Computed values

We ran AM05+U on orthorhombic AlVZnO$_{4}$ in Imma, No. 74 (remark: doubtful: the run may have ended in a false, metastable or unconverged electronic or spin state) and found that its theoretical band gap E$_{g}$ is 0.00 eV.
When orthorhombic Ga$_{3}$Ag$_{4}$Y$_{2}$Si in Amm2, No. 38 is calculated with r2SCAN, the theoretical band gap E$_{g}$ is 0.00 eV.
When monoclinic InNaS$_{2}$ in C2, No. 5 is calculated with DD-r2SCANH, the theoretical band gap E$_{g}$ is 3.33 eV. Experimentally, InNaS2 (R-3m) has a band gap of 2.3 eV.
We ran r2SCAN on triclinic NiPt$_{2}$Co in P$\bar{1}$, No. 2 and found that its theoretical band gap E$_{g}$ is 0.00 eV.
We ran CAM-B3LYP on monoclinic SnLi$_{2}$Na$_{2}$O$_{4}$ in C2/m, No. 12 and found that its theoretical band gap E$_{g}$ is 6.87 eV.
When tetragonal W$_{3}$Ti in P4/nmm, No. 129 is calculated with HSE06, the theoretical band gap E$_{g}$ is 0.00 eV.
We ran r2SCAN on orthorhombic TaHfB$_{4}$ in Immm, No. 71 and found that its theoretical band gap E$_{g}$ is 0.00 eV.
We ran PBEsol on AlB2-type MnB2 in P6/mmm (+1.5% uniaxial strain along [1-100], other dimensions held) and found that its theoretical band gap E$_{g}$ is 0.00 eV. In experiments on unstrained MnB2 (P6/mmm), the band gap is 0 eV (a metal, no gap).